Computed values

Q: What does r²SCAN give for ZrYGe$_{4}$ in Amm2, No. 38?
A: The distance between nearest germanium atoms is 2.52 angstrom, the minimum zirconium–germanium bond distance d$_{min}$ is 2.82 angstrom and the minimum yttrium–germanium bond distance d$_{min}$ is 2.92 angstrom.

Q: What does r²SCAN give for Hg$_{3}$RbF$_{9}$ in P6/mmm, No. 191?
A: The minimum mercury–fluorine bond distance d$_{min}$ is 2.14 angstrom and the minimum rubidium–fluorine bond distance d$_{min}$ is 3.48 angstrom.

Task: estimate the r2SCAN+U result for Al$_{2}$FeCa$_{2}$Si$_{4}$BO$_{16}$ in P-1, No. 2.
Answer: minimum boron–oxygen bond distance d$_{min}$ 1.41 angstrom, minimum silicon–oxygen bond distance d$_{min}$ 1.59 angstrom, minimum aluminum–oxygen bond distance d$_{min}$ 1.79 angstrom, minimum iron–oxygen bond distance d$_{min}$ 1.90 angstrom and minimum calcium–oxygen bond distance d$_{min}$ 2.20 angstrom

Task: estimate the r²SCAN result for Ga$_{3}$Pd$_{4}$MgBa$_{2}$ in P-4m2, No. 115.
Answer: minimum palladium–gallium bond distance d$_{min}$ 2.56 angstrom, minimum magnesium–palladium bond distance d$_{min}$ 2.67 angstrom and minimum barium–palladium bond distance d$_{min}$ 3.43 angstrom

Task: estimate the r²SCAN result for AuYBaS$_{3}$ in Cmcm, No. 63.
Answer: minimum gold–sulfur bond distance d$_{min}$ 2.46 angstrom, minimum yttrium–sulfur bond distance d$_{min}$ 2.78 angstrom and minimum barium–sulfur bond distance d$_{min}$ 3.11 angstrom

Task: estimate the r²SCAN result for Zn$_{4}$AuMg in F-43m, No. 216.
Answer: distance between nearest zinc atoms 2.52 angstrom, minimum gold–zinc bond distance d$_{min}$ 2.96 angstrom and minimum magnesium–zinc bond distance d$_{min}$ 2.96 angstrom

Q: What does r²SCAN give for Ga$_{7}$AuLa$_{2}$ in P-4m2, No. 115?
A: The distance between nearest gallium atoms is 2.47 angstrom, the minimum gold–gallium bond distance d$_{min}$ is 2.60 angstrom and the minimum lanthanum–gallium bond distance d$_{min}$ is 3.34 angstrom.

Task: estimate the r²SCAN result for Rb5AuF8 in I-4.
Answer: minimum gold–fluorine bond distance d$_{min}$ 1.94 angstrom and minimum rubidium–fluorine bond distance d$_{min}$ 2.70 angstrom

Task: estimate the r2SCAN+rVV10 result for Rb2BiScTe4 in P2/m.
Answer: minimum scandium–tellurium bond distance d$_{min}$ 2.97 angstrom, minimum bismuth–tellurium bond distance d$_{min}$ 3.12 angstrom and minimum rubidium–tellurium bond distance d$_{min}$ 3.56 angstrom

Task: estimate the r2SCAN+rVV10 result for C$_{15}$H$_{19}$NO$_{4}$ in P-1, No. 2.
Answer: minimum hydrogen–nitrogen bond distance d$_{min}$ 1.01 angstrom, minimum hydrogen–oxygen bond distance d$_{min}$ 1.01 angstrom, minimum carbon–hydrogen bond distance d$_{min}$ 1.08 angstrom, minimum carbon–oxygen bond distance d$_{min}$ 1.23 angstrom and distance between nearest carbon atoms 1.39 angstrom

Task: estimate the r²SCAN result for VSbO$_{4}$ in Pnna, No. 52.
Answer: minimum vanadium–oxygen bond distance d$_{min}$ 1.66 angstrom and minimum antimony–oxygen bond distance d$_{min}$ 2.02 angstrom

Task: estimate the r²SCAN result for Au$_{2}$B$_{2}$SeS$_{3}$ in C2, No. 5.
Answer: minimum boron–sulfur bond distance d$_{min}$ 1.93 angstrom, minimum boron–selenium bond distance d$_{min}$ 2.12 angstrom and minimum gold–sulfur bond distance d$_{min}$ 2.42 angstrom

Task: estimate the r²SCAN result for IrNi$_{4}$Zr in F-43m, No. 216.
Answer: distance between nearest nickel atoms 2.34 angstrom, minimum nickel–iridium bond distance d$_{min}$ 2.78 angstrom and minimum zirconium–nickel bond distance d$_{min}$ 2.78 angstrom

Task: estimate the r²SCAN result for Al$_{4}$Sc$_{2}$Ba$_{6}$O$_{15}$ in P2/c, No. 13.
Answer: minimum aluminum–oxygen bond distance d$_{min}$ 1.72 angstrom, minimum scandium–oxygen bond distance d$_{min}$ 2.09 angstrom and minimum barium–oxygen bond distance d$_{min}$ 2.50 angstrom

Q: What does r2SCAN+rVV10 give for C7H12AgBrN2O7S in P-1?
A: The minimum oxygen–hydrogen bond distance d$_{min}$ is 0.97 angstrom, the minimum nitrogen–hydrogen bond distance d$_{min}$ is 1.02 angstrom, the minimum carbon–hydrogen bond distance d$_{min}$ is 1.08 angstrom, the minimum carbon–oxygen bond distance d$_{min}$ is 1.26 angstrom, the distance between nearest carbon atoms is 1.38 angstrom and the minimum oxygen–sulfur bond distance d$_{min}$ is 1.46 angstrom.

Task: estimate the r²SCAN result for AgK$_{3}$O$_{2}$ in Ibam, No. 72.
Answer: minimum silver–oxygen bond distance d$_{min}$ 2.09 angstrom and minimum potassium–oxygen bond distance d$_{min}$ 2.63 angstrom